compound	case	functional	remark	IR band intensity per simulation cell (sum over both field directions parallel to the surface) [km/mol]
OH-terminated α-cristobalite SiO$_{2}$(101) with 4.9 single Si-OH groups per nm²	band of the rock of CH3 bonded to C (the lower in wavenumber of 2 such; 4 modes per cell) at the reacting site after the step O-H* + Ru(EtCp)(dmpd) → O-Ru(dmpd)* + EtCpH (dmpd = 2,4-dimethylpentadienyl), 1.6 nm² cell	DFT-PBEsol	not checked against measurements; the product may have lower forms; rough, from few k-points	11